Formula; Space group; Case; Theory; Remark; Result
wurtzite GaN; P6₃mc; N–B defect pair (Nᵢ–B(Ga)), charge state -1; DFT (r2SCAN); -; "q_Bader(Ga) averaged over 3 atoms 3.2 Å from the defect center 1.61 e; q_Bader(N) averaged over 2 atoms 3.3 Å from the defect center -1.61 e; q_Bader(Ga) averaged over 2 atoms 3.6 Å from the defect center 1.60 e"
gaseous MoF2Cl3⁻; -; triplet, anion of: trichlorodifluoromolybdenum; ωB97X-D3(BJ); -; "Hirshfeld charge q(Mo) 0.63 e; partial charge per F atom (Hirshfeld) -0.27 e; algebraically smallest Hirshfeld charge of an individual chlorine atom -0.41 e; Hirshfeld charge of the most positive chlorine atom -0.26 e; Hirshfeld spin on Mo 1.64; Hirshfeld spin population on each F atom 0.06"
4H-SiC; -; Co interstitial (Coᵢ), growth conditions chosen to minimise the dopant's formation energy, Co chemical potential -0.4 eV referenced to the element; r²SCAN with HSE06 band edges; "a lower state may be missing; an unsure finite-size correction; not checked against measurements"; defect formation energy at the valence band maximum (q = +3) 3.10 eV
β-Si3N4(0001) with 6.0 NH2 and 6.0 NH per nm²; -; "S atom (bonded to N and Si of the surface; accepting an H bond from N) of reacted atomic S (turned into H2NS (with NH2 from the slab, on Si)), coverage 0.67 per nm²"; r²SCAN on r²SCAN+rVV10 geometries; other products may be lower; "ground-state QTAIM charge of S -0.38 e; S Bader charge (core-hole state, incl. hole charge) -0.13 e; increase in the adsorbate's Bader electron population with the core hole (an overestimate of the charge transfer) 0.74"
hexagonal CdSe; -; H-on-Se substitution (H(Se)); DD-RSH-CAM; this method missed its lab check; "highest stable charge state 1 e; lowest thermodynamically stable charge state 0.00 e"
Sr-deficient perovskite SrTiO₃ with 1 Sr-site vacancy and 1 Sr-site Ti per 8 f.u.; -; min-energy config. found, stress = 0, SG Pm, axes apc ≤ bpc ≤ cpc; DFT (LDA); "not checked against measurements; functionals give different space groups; the cell is polar, so this may be a frozen ferroelectric's response; omits the quantum motion that keeps real SrTiO3 non-polar; includes local shifts around the defects"; polarization estimated from nominal ionic charges 43.1 μC/cm²
clean (111) surface of copper; -; MoF6 adsorbed, 0.88 nm² supercell; r²SCAN+rVV10; -; "d_min(F_molecule–Cu_surface) 2.04 angstrom; percentage elongation of the most stretched Mo-F bond of the adsorbate 9 %; net Bader charge on the adsorbed molecule -0.95 e"
NiSi₂; -; densely packed, square-faceted A step on the (111) facet, fluorite phase, monolayer step from vicinal (223), unreconstructed 15.4 Å terraces topped by an intact Si-Ni-Si triple layer, edge termination ranked second in stability by PBEsol at the middle of the chemical potential range, its most undercoordinated atom Si with 5 neighbors, 1 extra Si per repeat unit beyond bulk and terraces; r²SCAN+rVV10 on rescaled PBEsol geometries; "rough, as it depends on the slab's thickness; such dipoles came out smaller than the few measured ones"; step-induced dipole moment μ per edge repeat (μ > 0 lowers the work function) -0.133 D
V (single atom) / free-standing pristine 1L GaS; -; -; HSE06+rVV10 on r²SCAN+rVV10 geometries; "not checked against measurements; a trap on the path costs more to leave; assumes that the spin changes freely"; trans-sheet penetration energy barrier measured from the as-landed position 0.78 eV
a-In₂O₃; -; "O atom (bonded to 4 In; 3.37 Å from the defect) at an O vacancy holding one H (charge +1; as H on metal; the missing O was bonded to 3 In; nearest metals In at 2.2 Å, In at 2.2 Å, In at 2.3 Å, In at 3.8 Å and In at 3.8 Å)"; HSE06 on r²SCAN geometries; "such values missed their lab check; a learned potential made the glass"; C_Q (e²qQ/h) of ¹⁷O 2.21 MHz
atomic nitrogen on the bare Ir(111) surface; -; adsorbate loading of 0.98 per nm²; vdW-DF2; the same calculation in r2SCAN+rVV10 missed its lab check; "adsorption energy, negative when adsorption is favourable -4.93 eV; E(adsorbate/surface) − E(surface) − ½E(N₂) 0.19 eV"
polar Pca2₁ phase of HfO₂ with 6.25 cat.% Mg and 12.5 cat.% Ta; -; σ = 0, single SQS configuration, Hf₂₆Ta₄Mg₂O₆₄; hybrid DFT (HSE06); not checked against measurements; "lattice constant a 5.238 angstrom; unit-cell edge b 5.005 angstrom; cell parameter c 5.045 angstrom"
amorphous In-Ga-Zn oxide (In:Ga:Zn = 2:3:1); -; "Ga atom (bonded to 4 O; 3.69 Å from the defect) at an O vacancy holding one H (charge +1; as H on metal; the missing O was bonded to 1 In and 2 Ga; nearest metals Ga at 1.8 Å, In at 2.2 Å, Ga at 2.9 Å, Ga at 3.4 Å and Ga at 3.6 Å)"; DFT (r2SCAN); "such values missed their lab check; a learned potential made the glass; includes a lasting rearrangement of the glass"; "⁷¹Ga NMR quadrupolar coupling parameter C_Q -25.7 MHz; electric field gradient asymmetry parameter 0.60"
isolated Cd⁰–Bi⁰ atom pair; -; lowest state found, E(AB) − E(A) − E(B); scalar-relativistic PBE0; "not checked against measurements; lacks spin-orbit coupling, which matters here"; "pair interaction energy at an interatomic distance of 2 Å 5.013 eV; pair interaction energy at an interatomic distance of 2.2 Å 2.021 eV; pair interaction energy at an interatomic distance of 2.4 Å 0.773 eV; pair interaction energy at an interatomic distance of 2.6 Å 0.158 eV; pair interaction energy at an interatomic distance of 2.8 Å -0.143 eV"
the aqueous cleavage of the Si-N bond of SiF3-NHSiH3 (a cluster model of silicon nitride) by two HF; -; 3 further explicit waters, etchant at 1 mol/L, its parts already together, associative path; ωB97M-V/SMD//B3LYP-D4; "this method missed its lab check; rough, as its top isn't a saddle; ωB97M-V's Si-N barriers are far below those from measured etch rates"; "ΔG‡ at 25 °C (maximum rise in G from the reactants or any prior minimum) 42.7 kJ mol⁻¹; common logarithm of the transition-state theory (TST) rate per bond per second with 1 molar pre-associated etchant at 25 °C 5.3"
AlHI₂* → AlHI* + I* on the Al-terminated Al₃Ti(110) surface; -; -; harmonic transition-state theory on r²SCAN+rVV10//rev-vdW-DF2; the same calculation in rev-vdW-DF2 missed its lab check on barriers; "log10 of the forward rate constant in s⁻¹ at 200 °C 9.5; log10 of the forward rate constant in s⁻¹ at 300 °C 10.0; log10 of the forward rate constant in s⁻¹ at 400 °C 10.4; log10 kb (s⁻¹ per site, unit coverages) at 300 °C 12.0; log10 of the reactive sticking probability at 300 °C 0.0"
gaseous ReBr2⁻; -; quintet, anion of: rhenium dibromide; ωB97X-D3(BJ); -; ZPE 0.036 eV
wurtzite AlN with 8.33% Mg and 8.33% Ti on the cation sublattice; -; (0001)-oriented film at +1% biaxial strain, single Al₄₀Mg₄Ti₄N₄₈ special quasirandom structure, monodomain; DFT (r2SCAN); the same calculation in r2SCAN+rVV10 missed its lab check; clamped-film piezoelectric coefficient d33,f along the film normal 7.12 pm/V
amorphous In-Ga-Zn-O (In:Ga:Zn = 4:1:1); -; "O atom (bonded to 3 In and 1 Zn; 2.82 Å from the defect) at an O vacancy holding two H (charge 0; as two H on metals; the missing O was bonded to 2 In, 1 Ga and 1 Zn; nearest metals Ga at 2.0 Å, In at 2.4 Å, Zn at 2.4 Å, In at 2.5 Å and In at 3.2 Å)"; LAK on r²SCAN geometries; "such values missed their lab check; a learned potential made the glass"; C_Q (e²qQ/h) of ¹⁷O 2.02 MHz
baddeleyite (ZrO₂); -; C interstitial (Cᵢ), most stable geometry for each charge state; DD-r²SCAN; not checked against measurements; "charge-state transition level (+2/+4) referenced to the VBM 2.72 eV; pressure coefficient of ε(+4/+2) − EV -40 meV/GPa; shift per unit pressure of the (+4/+2) trap depth measured from the conduction band edge, EC − ET 42 meV/GPa"
diamond-cubic Ge; Fd-3m; S on Ge's site next to Sb on Ge's site, at the measured lattice, charge +1, C3v symmetry, atom: the defect's S, with 3 Ge as neighbours; DFT (r2SCAN); -; "on-site force constant along the stiffest axis (all other atoms fixed) 8.58 eV/Å²; self-force constant along the middle principal axis with the rest of the lattice frozen 8.56 eV/Å²; smallest eigenvalue of the on-site force-constant matrix with all other atoms held fixed 3.28 eV/Å²"
dissociative electron attachment to gas-phase InF(NH₂) producing InF⁻ and NH₂; -; -; PBE0-D3(BJ)//ωB97X-D3(BJ); not checked against measurements; thermodynamic threshold energy at 0 K 0.55 eV
the aqueous cleavage of the Ge-Si bond of GeH3-SiH3 (a cluster model of SiGe) by F⁻; -; 3 further explicit waters, etchant at 1 mol/L, direct path with no adduct; ωB97M-V/SMD//B3LYP-D4; this method missed its lab check; "Eel(reactant complex) − Eel(separated reactants) -19.0 kJ mol⁻¹; electronic energy of the first intermediate relative to the separated reactants (with the bond broken and a new group on the center) 105.0 kJ/mol; E_elec rel. to isolated reactants (2nd intermediate, bond broken, new group on centre) 99.9 kJ mol⁻¹; E_elec(TS3, H transfer) − ΣE_elec(isolated reactants) 116.6 kJ mol⁻¹; electronic energy of the post-reaction complex with respect to the separated reactants -3.4 kJ mol⁻¹"
the gas-phase dissociation FeCp(CO)2 → FeCp(CO) + CO; -; -; r²SCAN-D4//ωB97X-D3(BJ); not checked against measurements; BDE at 0 K 1.97 eV